| crystal | space group | case | functional | remark | result |
|---|---|---|---|---|---|
| Ti2GeN | P63/mmc, #194 | - | phonons alone in r2SCAN, at 300 K | - | electron mean free path λ at 300 K (r2SCAN, with any SOC correction) 5.7 nm; phonon contribution to the electrical resistivity at 300 K 19.37 micro-ohm cm |
| AlTa3O3N4 | Amm2, #38 | - | r2SCAN | - | ΔHf -1.95 eV per atom |
| La3Cu3BiSb3 | R3c, #161 | - | r2SCAN | - | magnetic moment per atom 0.00 Bohr magnetons per atom |
| CaLaAl4Si4 | P-3m1, #164 | - | r2SCAN | - | D_calc 3.11 g cm⁻³; decomposition energy ΔEd (compound minus competing phases) -4 meV per atom; cohesive energy 4.32 eV per atom; DOS at the Fermi level 0.20 per eV per atom |
| LiBe3NOF8 | R3, #146 | - | HSE06+D3 | - | ΔHf -2.67 eV per atom |
| MgB2C2 (100) surface | Pbcn, #60 | - | r2SCAN | - | specific surface energy 1.52 J m-2 |
| CaCrO4 | I41/amd | - | r2SCAN+U | - | ε_inf 3.41; wavenumber of the softest optical phonon 59 1/cm; wavenumber of the highest vibrational mode at the Brillouin zone center with TO–LO splitting 1025 1/cm; inverse effective dielectric constant (1/ε∞ − 1/ε_0) 0.168 |
| Li3Zr2NbIrPt2Ga3 | Imm2, #44 | - | r2SCAN | - | G 75 GPa; E 194 GPa |
| RhPdIn2 | P4/mmm, #123 | - | r2SCAN+rVV10 | - | magnetic moment per atom 0.00 Bohr magnetons per atom |
| Li7MgCu4Ge3Si | P-43m, #215 | - | r2SCAN+rVV10 | - | G 49 GPa; E 120 GPa |
| InGa2P3 | I-4m2, #119 | - | r2SCAN+rVV10 | - | bulk elastic modulus 83 GPa |
| CaPb2SnTe4 (01-15) surface | R-3m, #166 | - | r2SCAN | - | specific surface energy 0.26 J m-2 |
| MgMnAl2O6 | R3, #146 | temperature: 300 | Boltzmann equation in PET-OMat, on a structure that the potential relaxed and DFT didn't | without scattering by spins | isotropic average of the lattice thermal conductivity κl at 300 K from MLP-based BTE calculations 19.46 W/mK; lattice thermal conductivity along the most conductive direction at 300 K from the Boltzmann transport equation with a machine-learned potential 21.06 W/mK; Boltzmann-transport lattice thermal conductivity κl along the poorest-conducting direction at 300 K from a machine-learned force field 18.66 W/mK; κL,max/κL,min at 300 K (MLIP, BTE) 1.13; directionally averaged lattice thermal conductivity κL of the isotopically pure crystal at 300 K from the phonon BTE with an ML potential 19.59 W/mK; lattice thermal conductivity κa at 300 K (Boltzmann transport, ML potential) 18.66 W/mK |
| KGa5SnP6 | P3m1, #156 | - | HSE06 | - | calculated Eg^dir 1.34 eV; D_calc 3.96 g cm⁻³; decomposition energy ΔEd (compound minus competing phases) 23 meV per atom |
| LiSc5Zr3N9 | Fmm2, #42 | - | r2SCAN | - | magnetic moment per atom 0.00 Bohr magnetons per atom |
| AgHgInSe3 | C2221, #20 | - | r2SCAN+rVV10 | - | D_calc 6.68 g cm⁻³; decomposition energy ΔEd (compound minus competing phases) 4 meV per atom; cohesive energy 2.86 eV per atom |